{"compound": "bare W(110) surface", "system": "reaction ZrCl4 → ZrCl3* + Cl* at a full inhibitor layer of butanethiol (bound by BuSH → C4H9* + S* + ½ H2; 2.7 per nm²), 1.48 nm² cell, gas at 10 Pa", "method": "transition-state theory on r²SCAN+rVV10", "remark": "not checked against measurements; from a constrained structure, not a true saddle; the inhibitors move aside, over an unknown barrier; the product can fall back, so it assumes a further step that takes 1 s; the top may be a constrained point on the way into the layer; with estimated vibrations", "common logarithm of the net per-site reaction rate in s⁻¹ at 150 °C, competition from other reactions ignored": -3.7, "common logarithm of the net per-site reaction rate in s⁻¹ at 250 °C, competition from other reactions ignored": -5.6, "common logarithm of the net per-site reaction rate in s⁻¹ at 350 °C, competition from other reactions ignored": -6.9}
{"compound": "amorphous SiO2 with 4.1 OH/nm²", "system": "reaction O-[C4H12NSi]* + HfCl4 → O-HfCl3* + [C4H12NSi]Cl at a full inhibitor layer of bis(dimethylamino)dimethylsilane (bound by SiMe2(NMe2)2 + H* → SiC4H12N* + C2H7N; 2.1 per nm²), less one molecule per cell,, 1.45 nm² cell, gas at 10 Pa", "method": "transition-state theory on r²SCAN+rVV10", "remark": "not checked against measurements; one patch of a glass that a learned potential made; the reference layer relaxed to a lower form; the slab has a lower form; with estimated vibrations", "common logarithm of the net per-site reaction rate in s⁻¹ at 150 °C, competition from other reactions ignored": -9.6, "common logarithm of the net per-site reaction rate in s⁻¹ at 250 °C, competition from other reactions ignored": -7.7, "common logarithm of the net per-site reaction rate in s⁻¹ at 350 °C, competition from other reactions ignored": -6.6}
{"compound": "amorphous Si3N4 with 4.3 NH2 and 4.3 NH per 100 Å² of surface", "system": "reaction N-H* + HfCl4 → N-HfCl3* + HCl at a full inhibitor layer of dichlorodimethylsilane (bound by SiMe2Cl2 + H* → SiC2H6Cl* + HCl; 2.6 per nm²), 1.16 nm² cell, gas at 10 Pa", "method": "transition-state theory on ωB97M-V//r²SCAN+rVV10", "remark": "not checked against measurements; its edge-sharing tetrahedra may be unusually reactive; one patch of a glass that a learned potential made; the slab has a lower form; with estimated vibrations", "common logarithm of the net per-site reaction rate in s⁻¹ at 150 °C, competition from other reactions ignored": -8.4, "common logarithm of the net per-site reaction rate in s⁻¹ at 250 °C, competition from other reactions ignored": -7.3, "common logarithm of the net per-site reaction rate in s⁻¹ at 350 °C, competition from other reactions ignored": -6.5}
{"compound": "amorphous Al2O3 with 7.2 OH/nm²", "system": "reaction O-H* + WF6 → O-WF5* + HF at a full inhibitor layer of acetic acid (bound by AcOH + OH* → C2H3O2* + H2O; 5.4 per nm²), 1.11 nm² cell, gas at 10 Pa", "method": "transition-state theory on ωB97M-V//r²SCAN+rVV10", "remark": "not checked against measurements; an unconfirmed saddle; one patch of a glass that a learned potential made; the reference layer relaxed to a lower form; the slab has a lower form; with estimated vibrations", "common logarithm of the net per-site reaction rate in s⁻¹ at 250 °C, competition from other reactions ignored": -21.5, "common logarithm of the net per-site reaction rate in s⁻¹ at 400 °C, competition from other reactions ignored": -16.8, "common logarithm of the net per-site reaction rate in s⁻¹ at 550 °C, competition from other reactions ignored": -13.9}